DFT results

We ran r²SCAN+rVV10 on Si(OEt)4 adsorbed on Ru(0001), with a quarter layer of O in hcp hollows (2×2) (coverage 0.99 per nm², intact) and found that its shortest bond length between an O atom of the adsorbate and an Ru atom of the surface is 2.42 angstrom, its largest-magnitude change in C-O bond length on adsorption (signed) is 0.038 angstrom, its largest-magnitude change in Si-O bond length on adsorption (signed) is 0.033 angstrom and its largest-magnitude change in C-H bond length on adsorption (signed) is 0.016 angstrom.
When the gas-phase dissociative ionization e⁻ + SbH2(OMe) → SbH(OMe)⁺ + H + 2 e⁻ is calculated with B2GP-PLYP-D3(BJ)//ωB97X-D3(BJ) (remark: not checked against measurements), the thermochemical threshold at 0 K is 10.28 eV.
When an O atom (bonded to 1 In and 2 Ga; 2.41 Å from the defect) at interstitial H (charge -1; as a hydroxyl; nearest metals Ga at 2.4 Å, In at 2.7 Å, In at 2.8 Å, Zn at 3.0 Å and In at 3.0 Å) in amorphous 1:1:2 indium-gallium-zinc oxide is calculated with HSE06 on r²SCAN geometries (remark: such values missed their lab check; a learned potential made the glass; it may ionize in a larger cell; metals trap two of the electrons, and in HSE06 such forms are almost never as stable as charge +1; includes a lasting rearrangement of the glass), the ¹⁷O C_Q is 5.55 MHz.
We ran ωB97M-V//ωB97X-D3(BJ) on the gas-phase dissociative ionization e⁻ + Zr(SiH3)(OMe)3 → Zr(OMe)3⁺ + SiH3 + 2 e⁻ (remark: not checked against measurements) and found that its thermochemical threshold at 0 K is 8.56 eV.
We ran r2SCAN on a native molybdenum interstitial in Al5Mo (space group R-3c, #167) (remark: not checked against measurements; its lowest form is Mo on Al's site plus Al interstitial; a lower path may exist) and found that its migration volume along c is 9.5 Å3, its effective attempt frequency from the Vineyard formula, c direction is 12 THz and its modulus of the saddle-point imaginary phonon frequency for c-axis migration is 0.4 THz.
When CoSi (cobalt monosilicide) (space group P2_13, #198) is calculated with PBEsol on rescaled r²SCAN geometries (remark: not checked against measurements), the area-normalized bulk ballistic conductance G_bal/A along [001] at 300 K is 0.0757 ×10¹⁵ S/m².
When the reaction [CH3O3S]* + MoO2Cl2 → Cl* + [CH3O3S]MoO2Cl at a full inhibitor layer of methanesulfonic acid (bound by MeSO3H + NH2* → CH3SO3* + NH3; 3.4 per nm²), less one molecule per cell, on NH2/NH-terminated amorphous Si3N4 (4.3 NH2/nm², 4.3 NH/nm²) (1.16 nm² cell, gas at 10 Pa) is calculated with transition-state theory on HSE06-D3(BJ)//r²SCAN+rVV10 (remark: not checked against measurements; its edge-sharing tetrahedra may be unusually reactive; one patch of a glass that a learned potential made; the slab has a lower form; with estimated vibrations), the log10(k/s⁻¹) from the adsorbed state at 400 °C is -4.9.
We ran PBEsol (partly with r²SCAN force constants) + T-matrix and Boltzmann transport on a boron-for-indium substitution in c-indium oxide (C2-symmetric In site, neutral, B relaxed off the site, like an interstitial beside a vacancy, 1e20 defects/cm³) (remark: the same calculation in r2SCAN missed its lab check) and found that its 200 K lattice thermal conductivity is 12.5 W/m-K, its 400 K lattice thermal conductivity is 6.87 W/m-K and its 600 K lattice thermal conductivity is 4.99 W/m-K.